Computed values

| formula | space group | system | method | remark | result |
|---|---|---|---|---|---|
| TiC | Fm-3m | Cl trapped at a vacancy of C | r2SCAN+rVV10 on rescaled r2SCAN geometries | not checked against measurements; the lowest interstitial has a host atom off its site, which may take a high barrier to reach | base-10 logarithm of the number of vacancies per host atom needed to bind half of the chlorine atoms at 100 °C -56.8; base-10 logarithm of the number of vacancies per host atom needed to bind half of the chlorine atoms at 400 °C -30.9; base-10 logarithm of the number of vacancies per host atom needed to bind half of the chlorine atoms at 800 °C -18.9 |
| monoclinic HfO2 | P21/c, #14 | (Ta(Hf)–N(O)) defect complex, charge 0, on the O site with 4 Hf at 2.14 to 2.25 Å | r2SCAN | such values missed their lab check | initial-state ΔEB(O 1s) w.r.t. perfect crystal (avg. of 2 atoms at r = 2.2 Å from defect center, lower-valued of 2 site types at this r) 0.10 eV; initial-state O 1s core-level binding energy shift relative to the pristine crystal for an atom 2.2 Å from the defect center (higher value of 2 inequivalent site types at that distance) 0.31 eV; initial-state O 1s core-level binding energy shift relative to the pristine crystal for an atom 2.6 Å from the defect center 0.40 eV; initial-state O 1s core-level binding energy shift relative to the pristine crystal for an atom 2.7 Å from the defect center 0.22 eV; initial-state O 1s core-level binding energy shift relative to the pristine crystal for an atom 3.1 Å from the defect center 0.06 eV; initial-state O 1s core-level binding energy shift relative to the pristine crystal for an atom 3.2 Å from the defect center -0.02 eV |
| an antiparallel bilayer of GaSe-type AlS on HfS2 in AbC BaaB stacking | - | sites lettered from the bottom, anions in capitals, strained to a common lattice | HSE06 on r2SCAN+rVV10 geometries | not checked against measurements | calculated band gap 1.6 eV |
| Si at the Σ5 (001) twist GB in bcc W | - | substituting on the most open W site, one solute atom per 1.00 nm² | r2SCAN | this method missed its lab check | E_seg vs. substitutional solute in bulk W (E_seg < 0: segregation favored) -0.50 eV |
| bare Si0.5Ge0.5(100) surface, buckled-dimer p(2×2) phase | - | etch step COF2(g) → COF (on 1 Ge and 1 Si) + F (on 1 Si) (COF2 breaking its C-F bond), 1.22 nm² cell | RPBE//r2SCAN+rVV10 | not checked against measurements; one random arrangement of the alloy; the path starts from an adduct; the saddle covers only a later part of the step; the saddle covers only part of the step | reverse activation energy 1.99 eV |
| Ti diffusion along the (21-31) twin boundary in hcp Ru | - | - | r2SCAN | this method missed its lab check; may depend on the cell's width | Arrhenius activation energy for diffusion along [-12-1-3], including any point-defect formation term 2.73 eV; activation energy including any defect formation (in the plane, perpendicular to [-12-1-3]) 3.00 eV; change in diffusion activation energy from bulk to boundary (direction of lowest activation energy) -2.33 eV; activation energy in the easiest direction minus the bulk value, plus the segregation energy -2.82 eV |
| Sn adatom on a free-standing 1T-PtSe2 monolayer with a nearest-neighbour Se divacancy across the layer, one vacancy in the top and one in the bottom face | - | - | HSE06+rVV10 on r2SCAN+rVV10 geometries | not checked against measurements; leaving the opening costs more | through-sheet diffusion barrier from the deepest site 1.49 eV |
| Rh(acac)3* ⟶ Rh(acac)2* + acac* over Rh(111) at an acac precoverage of 0.6 nm⁻² | - | 1.57 nm² cell, acac: acetylacetonate | RPBE//rev-vdW-DF2 | any barrier to entering the layer is left out; an earlier saddle may be higher | ETS − E(gas-phase reactant) 3.50 eV |
| diamond cubic Si | - | Bi(Si), charge 0, spin 1/2, about Td symmetry, nucleus: Si with 3 Si at 2.33 Å and 1 Bi at 2.63 Å, with the most spin, mean of 4 alike | r2SCAN on HSE06 geometries | the cell is far too small for this state | N↑ − N↓ in the atom's Voronoi cell 0.054 electrons |
| amorphous multicomponent oxide with In, Ga and Zn cations in a mole ratio of 1:4:1 | - | In atom (bonded to 5 O; 2.84 Å from the defect) at interstitial H (charge -1; as H on metal; nearest metals In at 1.8 Å, Ga at 2.2 Å, Ga at 2.5 Å, Ga at 2.7 Å and In at 2.8 Å) | LAK on r2SCAN geometries | such values missed their lab check, which had only other elements; a learned potential made the glass; usually not the lowest form at this charge; includes a lasting rearrangement of the glass | ¹¹⁵In quadrupolar coupling constant C_Q -187 MHz |
| dissociation of adsorbed Nb(CH3)3Cl2 into adsorbed Nb(CH2)(CH3)2Cl2 and H on the I-covered, Si-terminated NbSi2(10-12) surface (5.2 I nm⁻²) | - | 1.53 nm² cell | r2SCAN+rVV10//rev-vdW-DF2 | the same calculation in rev-vdW-DF2 missed its lab check on clean surfaces' barriers; it binds differently on the clean surface | transition-state energy relative to that on the clean surface, both referenced to the gas phase 1.75 eV |
| O_2Ge≡Si• near the interface of SiO2 on Ge(001) | - | 1.1 Å into the amorphous SiO2 from interface 2, total charge 0, reaction: Si• + NH3 → Si-NH2 + H | r2SCAN+rVV10 | one path at one site in one model; the bonds that change differ from those named; the released atom ends up bonded, not free; the products have a lower arrangement; not checked against measurements | reverse activation energy 0.30 eV |
| Mo3Al | Pm-3n | free-standing 0.97 nm diameter [100] nanowire, 24 atoms per repeat, as Al6Mo18 | PBEsol on rescaled r2SCAN geometries | not checked against measurements | formation energy per atom relative to the parent bulk crystal at 0 K 1.276 eV per atom; excess energy normalized by the nominal surface area at 0 K 3.30 J m-2 |
| CHCCCHO(a) → CHCCCH(a) + O(a) on the Ir(100) facet | - | - | harmonic transition-state theory on r2SCAN+rVV10//rev-vdW-DF2 | the same calculation in rev-vdW-DF2 missed its lab check on barriers | log10 of the rate constant of the forward reaction in s⁻¹ at 200 °C 1.2; log10 of the rate constant of the forward reaction in s⁻¹ at 300 °C 3.2; log10 of the rate constant of the forward reaction in s⁻¹ at 400 °C 4.7; 300 °C reverse rate constant per site at unit coverages, log10(k/s⁻¹) -0.6 |
| amorphous AlF3 | - | ligand transfer F* + Zn(C2H5)2 → C2H5* + ZnF(C2H5), which hands C2H5 to a top Al atom (originally bonded to 5 F), 1.39 nm² cell | RPBE//r2SCAN+rVV10 | not checked against measurements; one site of one small amorphous model | most strongly bound state energy found, relative to the isolated reactants -0.29 eV; ΔE from the most strongly bound state found to the isolated products 0.95 eV |
| Ge(001) 2×1 surface without co-adsorbates | - | reaction H* + H* → H2(g) (recombinative desorption) at facing atoms of two dimer rows (Ge-H and Sn-H), 2.56 nm² cell | transition-state theory on rev-vdW-DF2//r2SCAN+rVV10 | r2SCAN+rVV10 missed its lab check on barriers | log10 k (k in s⁻¹) at 300 °C 3.6; log10 k (k in s⁻¹) at 400 °C 5.1; log10 k (k in s⁻¹) at 500 °C 6.2 |
| amorphous InGaZnO4 (cooled at 3 K/ps) | - | O atom (bonded to 2 Ga and 1 Zn; 3.77 Å from the defect) at interstitial H (charge -1; as a hydroxyl; nearest metals Zn at 2.5 Å, In at 2.6 Å, In at 2.7 Å, In at 2.7 Å and In at 2.7 Å) | HSE06 on r2SCAN geometries | such values missed their lab check; a learned potential made the glass; metals trap two of the electrons, and in HSE06 such forms are almost never as stable as charge +1; includes a lasting rearrangement of the glass | ¹⁷O C_Q 4.10 MHz |
| V_O with 2 added H near the a-HfO2/a-SiO2 interface | - | 1.2 Å into the amorphous HfO2 from interface 1 | HSE06 | one site in one model; a metastable level; a nearby site is lower; a lower state of another sort isn't counted; this method missed its lab check | thermodynamic charge-state transition energy (+2/+1) measured from the valence band top of amorphous HfO2 4.60 eV; thermodynamic charge-state transition energy (+1/0) measured from the valence band top of amorphous HfO2 2.19 eV |
| Ge(100) 2×1 with each dimer OH-capped on one atom and H-capped on the other, the OH-capped atoms all on the same side of the row, and 2.3 Cl per nm² substituted for OH | - | removal of one surface atom as GeCl2(g), 1.28 nm² cell | r2SCAN+rVV10 | not checked against measurements; an upper bound | energy required for removal at the least strongly held site found, any ligands being taken from the surface 3.84 eV |
| c-BN | - | (v(N)–S(N)) defect complex, charge +1, spin 1/2, about Cs symmetry, nucleus: B with 4 N at 1.55 to 1.57 Å, 2.45 Å from the atom with the most spin, mean of 2 alike | DD-PBE0 on HSE06 geometries | a lower, rearranged state exists | isotropic hyperfine parameter a for ¹¹B 8.28 MHz; ¹¹B anisotropic hyperfine constant b (A∥ = a + 2b) 1.04 MHz; e²qQ/h for ¹¹B 0.26 MHz; N↑ − N↓ in the atom's Voronoi cell 0.009 electrons |
| Mo(110) with no preadsorbed species | - | band of the bend of CH bonded to two C and Mo (the 5th highest in wavenumber of 6 such; one mode per cell) at the reacting site after the step aniline → NHPh* + H* (aniline dissociates at a bond to H), 1.1 nm² cell | PBEsol | not checked against measurements; the product may have lower forms | IR intensity per cell with the field normal to the surface 2.2 km/mol |
| wurtzite GaN | P63mc | Al on Ga's site next to Mn on Ga's site, charge 0, spin 2, about Cs symmetry | PBEsol on HSE06 geometries | - | integrated spin density summed over all Al sites 0.01 electrons; integrated spin density summed over all Ga sites 0.14 electrons; integrated spin density summed over all Mn sites 3.56 electrons; integrated spin density summed over all N sites 0.29 electrons |
| In-Zn-O in the amorphous phase (In:Zn at. ratio 2:1) | - | O atom (bonded to 2 In and 2 Zn at 1.94 to 2.24 Å) (the higher in coupling of 2 such), defect-free, quenched sample 7 | LAK on r2SCAN geometries | such values missed their lab check; a learned potential made the glass | ¹⁷O C_Q -1.86 MHz |
| Ga-Zn-O in the amorphous phase (Ga:Zn at. ratio 1:1) | - | O atom (bonded to 2 Ga and 2 Zn at 1.88 to 2.30 Å), defect-free, quenched sample 4 | LAK on r2SCAN geometries | such values missed their lab check; a learned potential made the glass | ¹⁷O C_Q -2.74 MHz |